P-type carriers in In3AsTeSe2 in Cm was studied in r2SCAN + spin-orbit coupling (remark: The undoped crystal's own electrons and holes change the coefficient by 10 μV/K or more up to 10¹⁹ per cm³ at 900 K, and the second set's often at heavier doping and lower temperature too. Those values hang on the gap, and on giving electrons and holes the same relaxation time. r2SCAN usually makes a gap too narrow. HSE06 gives these bands a gap of 1.10 eV), where its S at carrier concentration 1e+18 cm⁻³ and T = 300 K equals 562 μV/K, its S at carrier concentration 1e+19 cm⁻³ and T = 300 K equals 365 μV/K, its S at carrier concentration 1e+20 cm⁻³ and T = 300 K equals 179 μV/K and its S at carrier concentration 1e+21 cm⁻³ and T = 300 K equals 29 μV/K.
P-type carriers in ZrP2Se6 in R3 was studied in r2SCAN + spin-orbit coupling, where its S at carrier concentration 1e+18 cm⁻³ and T = 300 K equals 654 μV/K, its S at carrier concentration 1e+19 cm⁻³ and T = 300 K equals 456 μV/K, its S at carrier concentration 1e+20 cm⁻³ and T = 300 K equals 262 μV/K and its S at carrier concentration 1e+21 cm⁻³ and T = 300 K equals 93 μV/K.
Electron carriers in MgSrH4 in Cmc2_1 was studied in r2SCAN + spin-orbit coupling, where its S at carrier concentration 1e+18 cm⁻³ and T = 300 K equals -567 μV/K, its S at carrier concentration 1e+19 cm⁻³ and T = 300 K equals -371 μV/K, its S at carrier concentration 1e+20 cm⁻³ and T = 300 K equals -192 μV/K and its S at carrier concentration 1e+21 cm⁻³ and T = 300 K equals -66 μV/K.
Within HSE06 + spin-orbit coupling, p-type carriers in NbTaCaO6 in P-31c is found to have a S at carrier concentration 1e+18 cm⁻³ and T = 300 K of 759 μV/K, a S at carrier concentration 1e+19 cm⁻³ and T = 300 K of 561 μV/K, a S at carrier concentration 1e+20 cm⁻³ and T = 300 K of 363 μV/K and a S at carrier concentration 1e+21 cm⁻³ and T = 300 K of 171 μV/K.